Simulation summary

When Pd1 Se1 (space group #131) (under 6 GPa pressure) is calculated with HSE06 (remark: doubtful), the calculated minimum direct band gap is 0.915 eV.

We ran HSE06 on P2 Si1 Zn1 (space group #33) and found that its calculated band gap E_g is 2.21 eV. Measurements on P2 Si1 Zn1 (I-42d) find a band gap of 2.13 eV (77 K, pseudodirect, possibly indirect or defect-related; E perpendicular to c, absorption).